DFT results

Crystal	Symmetry	Case	Functional	Result
ordered Mg<sub>0.5</sub>Cd<sub>0.5</sub>Te	P3m1	(11-20) surface, t<sub>film</sub> = 7.0 Å	PBE	nearest-neighbor distance averaged over all atoms 2.781 angstrom; z<sub>max</sub> − z<sub>min</sub> of the slab's atomic positions 5.053 angstrom; minimum interatomic distance 2.743 angstrom
TiSi	-	(100) thin film, around 11 angstroms thick, outermost titanium swapped out for hafnium	PBEsol	nearest-neighbor distance averaged over all atoms 2.653 angstrom; vertical height h between the lowest and highest atoms 9.421 angstrom; substituent–host nearest-neighbor distance in the film 2.728 angstrom
CuNi<sub>2</sub>Co	P4mm	(110) surface, t<sub>film</sub> = 3.5 Å	PBE	nearest-neighbor distance averaged over all atoms 2.391 angstrom; z<sub>max</sub> − z<sub>min</sub> of the slab's atomic positions 1.797 angstrom; minimum interatomic distance 2.317 angstrom
tetragonal Pt<sub>2</sub>Si	-	(100) surface, t<sub>film</sub> = 11.8 Å	PBEsol	nearest-neighbor distance averaged over all atoms 2.437 angstrom; z<sub>max</sub> − z<sub>min</sub> of the slab's atomic positions 9.951 angstrom; minimum interatomic distance 2.402 angstrom
LiBO2	I-42d	(110) surface, 8.9 Å film	PBE	nearest-neighbor distance averaged over all atoms 1.562 angstrom; z<sub>max</sub> − z<sub>min</sub> of the slab's atomic positions 7.989 angstrom; minimum interatomic distance 1.324 angstrom
ordered Hf<sub>0.5</sub>Ti<sub>0.5</sub>N	P4/mmm	(110) surface, t<sub>film</sub> = 8.8 Å	PBEsol	nearest-neighbor distance averaged over all atoms 2.108 angstrom; z<sub>max</sub> − z<sub>min</sub> of the slab's atomic positions 6.718 angstrom; minimum interatomic distance 2.007 angstrom
ordered In<sub>0.5</sub>Al<sub>0.5</sub>Sb	I-42d	(110) surface, t<sub>film</sub> = 4.5 Å	PBEsol	nearest-neighbor distance averaged over all atoms 2.674 angstrom; z<sub>max</sub> − z<sub>min</sub> of the slab's atomic positions 3.038 angstrom; minimum interatomic distance 2.627 angstrom
hcp Co	-	(0001) surface, t<sub>film</sub> = 10.1 Å	PBE	nearest-neighbor distance averaged over all atoms 2.440 angstrom; z<sub>max</sub> − z<sub>min</sub> of the slab's atomic positions 7.972 angstrom; minimum interatomic distance 2.428 angstrom
ordered Sb<sub>2</sub>Se<sub>1.5</sub>Te<sub>1.5</sub>	C2/m	(010) surface, t<sub>film</sub> = 8.3 Å	PBEsol	nearest-neighbor distance averaged over all atoms 2.682 angstrom; z<sub>max</sub> − z<sub>min</sub> of the slab's atomic positions 8.062 angstrom; minimum interatomic distance 2.566 angstrom
Si-II	-	(110) surface, t<sub>film</sub> = 10.2 Å	PBE	nearest-neighbor distance averaged over all atoms 2.464 angstrom; z<sub>max</sub> − z<sub>min</sub> of the slab's atomic positions 8.520 angstrom; minimum interatomic distance 2.447 angstrom
AuInTe2	P3m1	(11-20) surface, 9.1 Å film	PBEsol	nearest-neighbor distance averaged over all atoms 2.727 angstrom; z<sub>max</sub> − z<sub>min</sub> of the slab's atomic positions 7.944 angstrom; minimum interatomic distance 2.642 angstrom
NiCoFe<sub>2</sub>	Pmmm	(110) surface, t<sub>film</sub> = 4.1 Å	PBE	nearest-neighbor distance averaged over all atoms 2.358 angstrom; z<sub>max</sub> − z<sub>min</sub> of the slab's atomic positions 2.201 angstrom; minimum interatomic distance 2.343 angstrom
InGaAlP3	Imm2	(010) surface, 6.0 Å film	PBE	nearest-neighbor distance averaged over all atoms 2.410 angstrom; z<sub>max</sub> − z<sub>min</sub> of the slab's atomic positions 4.546 angstrom; minimum interatomic distance 2.355 angstrom
Pd	Fm-3m	(001) surface, t<sub>film</sub> = 17.6 Å	r2SCAN	nearest-neighbor distance averaged over all atoms 2.754 angstrom; z<sub>max</sub> − z<sub>min</sub> of the slab's atomic positions 15.56 angstrom; minimum interatomic distance 2.746 angstrom
NaTmO2	I41/amd	(001) surface, 10.3 Å film	PBE	nearest-neighbor distance averaged over all atoms 2.244 angstrom; z<sub>max</sub> − z<sub>min</sub> of the slab's atomic positions 8.151 angstrom; minimum interatomic distance 2.152 angstrom
β-BeO	-	(001) surface, t<sub>film</sub> = 9.4 Å	PBEsol	nearest-neighbor distance averaged over all atoms 1.585 angstrom; z<sub>max</sub> − z<sub>min</sub> of the slab's atomic positions 8.037 angstrom; minimum interatomic distance 1.557 angstrom
Ga<sub>2</sub>O<sub>3</sub>	-	(0001) thin film, around 9 angstroms thick, outermost gallium swapped out for scandium	PBEsol	nearest-neighbor distance averaged over all atoms 1.918 angstrom; vertical height h between the lowest and highest atoms 7.752 angstrom; substituent–host nearest-neighbor distance in the film 1.899 angstrom
Mo	Im-3m	(111) surface, 8.1 Å film	PBEsol	nearest-neighbor distance averaged over all atoms 2.557 angstrom; z<sub>max</sub> − z<sub>min</sub> of the slab's atomic positions 6.693 angstrom; minimum interatomic distance 2.442 angstrom
Bi<sub>2</sub>O<sub>2</sub>Se	I4/mmm	(101) surface, t<sub>film</sub> = 11.0 Å	LDA	nearest-neighbor distance averaged over all atoms 2.344 angstrom; z<sub>max</sub> − z<sub>min</sub> of the slab's atomic positions 9.547 angstrom; minimum interatomic distance 2.149 angstrom
theta-Al<sub>2</sub>O<sub>3</sub>	-	(110) surface, t<sub>film</sub> = 11.3 Å	PBEsol	nearest-neighbor distance averaged over all atoms 1.759 angstrom; z<sub>max</sub> − z<sub>min</sub> of the slab's atomic positions 10.50 angstrom; minimum interatomic distance 1.666 angstrom
CoMnSi	Pnma	(010) surface, t<sub>film</sub> = 7.1 Å	LDA	nearest-neighbor distance averaged over all atoms 2.276 angstrom; z<sub>max</sub> − z<sub>min</sub> of the slab's atomic positions 5.651 angstrom; minimum interatomic distance 2.181 angstrom
β-Si<sub>3</sub>N<sub>4</sub>	-	(0001) surface, t<sub>film</sub> = 4.4 Å	PBEsol	nearest-neighbor distance averaged over all atoms 1.671 angstrom; z<sub>max</sub> − z<sub>min</sub> of the slab's atomic positions 3.617 angstrom; minimum interatomic distance 1.615 angstrom
MgZr2TiBi2	Immm	(100) surface, 4.2 Å film	PBE	nearest-neighbor distance averaged over all atoms 2.962 angstrom; z<sub>max</sub> − z<sub>min</sub> of the slab's atomic positions 2.872 angstrom; minimum interatomic distance 2.921 angstrom
GeSc2SeTe3	Imm2	(100) surface, 8.6 Å film	PBEsol	nearest-neighbor distance averaged over all atoms 2.685 angstrom; z<sub>max</sub> − z<sub>min</sub> of the slab's atomic positions 6.456 angstrom; minimum interatomic distance 2.507 angstrom
GaAl3P2Sb2	R3m	(11-20) surface, 8.3 Å film	PBE	nearest-neighbor distance averaged over all atoms 2.477 angstrom; z<sub>max</sub> − z<sub>min</sub> of the slab's atomic positions 7.349 angstrom; minimum interatomic distance 2.334 angstrom
thortveitite-type In<sub>2</sub>Ge<sub>2</sub>O<sub>7</sub>	-	(110) surface, t<sub>film</sub> = 16.0 Å	PBE	nearest-neighbor distance averaged over all atoms 1.852 angstrom; z<sub>max</sub> − z<sub>min</sub> of the slab's atomic positions 15.27 angstrom; minimum interatomic distance 1.752 angstrom
LiSbTe<sub>2</sub>	P-42<sub>1</sub>m	(100) surface, t<sub>film</sub> = 11.0 Å	PBEsol	nearest-neighbor distance averaged over all atoms 2.906 angstrom; z<sub>max</sub> − z<sub>min</sub> of the slab's atomic positions 9.601 angstrom; minimum interatomic distance 2.865 angstrom
TiWO<sub>4</sub>	I-4m2	(100) surface, t<sub>film</sub> = 7.9 Å	PBE	nearest-neighbor distance averaged over all atoms 1.898 angstrom; z<sub>max</sub> − z<sub>min</sub> of the slab's atomic positions 6.875 angstrom; minimum interatomic distance 1.780 angstrom
BP	P6<sub>3</sub>/mmc	2D slab, 5 monolayers	rev-vdW-DF2	nearest-neighbor distance averaged over all atoms 1.853 angstrom; vertical height h between the lowest and highest atoms 14.31 angstrom; average spacing between adjacent layers 3.577 angstrom
Ta<sub>2</sub>HfC<sub>3</sub>	Immm	(001) surface, t<sub>film</sub> = 9.6 Å	PBE	nearest-neighbor distance averaged over all atoms 2.212 angstrom; z<sub>max</sub> − z<sub>min</sub> of the slab's atomic positions 8.090 angstrom; minimum interatomic distance 2.127 angstrom
rock-salt ScSe	-	(001) surface, t<sub>film</sub> = 5.4 Å	PBEsol	nearest-neighbor distance averaged over all atoms 2.684 angstrom; z<sub>max</sub> − z<sub>min</sub> of the slab's atomic positions 3.285 angstrom; minimum interatomic distance 2.684 angstrom
Y<sub>2</sub>O<sub>3</sub>	R-3c	(0001) surface, t<sub>film</sub> = 10.1 Å	PBE	nearest-neighbor distance averaged over all atoms 2.174 angstrom; z<sub>max</sub> − z<sub>min</sub> of the slab's atomic positions 8.693 angstrom; minimum interatomic distance 2.068 angstrom